DFT-HSE06 run on Sc4AsSb3 (Cmmm), Sn substituting for Sb (site 2 of 2), 1 in 12 (remark: doubtful: it includes the strain energy of another functional's geometry) finished: substitution energy = 1.40 eV
DFT-HSE06 run on Ni7Cu2 (P-62m, No. 189) finished: magnetization M = 0.64 μB per atom